Simulation summary

formula	symmetry	system	theory	remark	result
Ba3MgGe2(010) surface	Ibam	7.7 Å film	LDA	-	work function 2.2 eV
chromium gallium carbide(11-20) surface	R-3m	4.3 Å film	r2SCAN	doubtful	work function 4.3 eV
cubic hafnium pyrovanadate	Pa-3	substitutional rhenium impurity at the vanadium site, 1 in 8	HISS	-	calculated widest gap near the Fermi level 2.785 eV; calculated gap between filled and empty levels 2.035 eV; net spin moment of the cell 2 μB; largest spin moment on one atom 0.878 μB
ordered Mg0.5Cd0.25Zn0.25Se(11-20) surface	P3m1	4.2 Å film	r²SCAN+D3(BJ)-ATM	doubtful: it includes the strain energy of another functional's geometry	surface energy 0.4 J/m2
ordered AlAs0.2P0.6Sb0.2	Cm	-	PBEsol	-	Vickers hardness (empirical estimate) 6.075 GPa; longitudinal speed of sound in a polycrystal 6.415 km/s; transverse speed of sound in a polycrystal 3.582 km/s; elastic Debye temperature 420.7 K
La3Rh4Ga2	C2/m	neutral Rh-on-Ga antisite, 27-atom cell, from the pure elements	r²SCAN+SOC	doubtful: it includes the strain energy of another functional's geometry	formation energy 1.0 eV
LiCuAg3Zn4	Imm2	-	LDA	doubtful: it includes the strain energy of another functional's geometry	formation energy -0.1 eV/atom
Co3Pt2NiSi3	P3m1	-	PBEsol+DMFT	-	largest lasting moment of a d shell in the paramagnet 0.205 μB; largest instantaneous moment of a d shell 1.389 μB; mass enhancement of the quasiparticles 1.356
ordered SrZn2In0.5Al1.5	P-4m2	neutral aluminum on the zinc site (site 1 of 3), 30-atom cell, from the pure elements	SevenNet-0 (machine-learned potential)	-	formation energy 0.0 eV
Ba3Sc4O9	R-3m	-	HSEsol	-	calculated widest gap near the Fermi level 4.887 eV; calculated gap between filled and empty levels 4.887 eV
MgLuAlO4(11-20) surface	R3m	6.7 Å film	optB88-vdW	-	electron affinity 2.2 eV
PbSn2SSe2	I4/mmm	neutral selenium vacancy defect, 30-atom cell	r2SCAN	doubtful: the cells may differ in a second way, such as a distortion that only some of them made, so their differences needn't come from the stated change	largest shift of a host atom 0.413 Å
SrCaMgPSb	Cmc21	-	PBEsol	-	electron effective mass 0.29 m_e
Cd6SnO8	Fm-3m	neutral oxygen self-interstitial, 30-atom cell, from the pure elements	MACE-MPA-0 (machine-learned potential)	-	formation energy 1.2 eV
ScTi2Sb	Cmcm	-	PET-MAD-S 1.6 (machine-learned potential)	-	lowest optical phonon at the zone centre (negative if imaginary) 76.94 cm⁻¹
Tl2WCl4Br2(110) surface	C2/m	11.4 Å film	MS0	-	work function 4.5 eV
NiAg2Al4	I4mm	neutral Al vacancy (next to 4 Ni), 35-atom cell, from the pure elements	r2SCAN	doubtful	formation energy 1.3 eV
NpPd2Si2(100) surface	I4/mmm	6.0 Å film	PBEsol+SOC	not the ground state	magnetic moment 0.8 μB/atom
Ru3RhAl4(110) surface	P4/mmm	10.5 Å film	LDA	-	work function 5.0 eV
Sc2NiAs	Amm2	-	PBEsol	-	volume 17 Å³/atom
Zn5S2SeTe2	R3m	neutral Te vacancy (site 2 of 2), 40-atom cell, from the pure elements	MS-PBEl	doubtful: it includes the strain energy of another functional's geometry	formation energy 2.7 eV
tavorite VPO4F	-	substitutional titanium impurity at the vanadium site, 1 in 4	Hartree-Fock	-	net spin moment of the cell 3 μB; largest spin moment on one atom 1.005 μB
ordered Cs0.5Na2.5Bi	P3m1	neutral sodium on the bismuth site (11-fold site), 32-atom cell	PBEsol	-	mean outward shift of the defect site's first shell of neighbours 0.165 Å; largest shift of a host atom 0.447 Å
Ni5Cu3In4	P3m1	Pt substituting for Cu (next to 5 In and 9 Ni), 1 in 9	PBEsol+DMFT	-	largest lasting moment of a d shell in the paramagnet 0.190 μB; largest instantaneous moment of a d shell 1.004 μB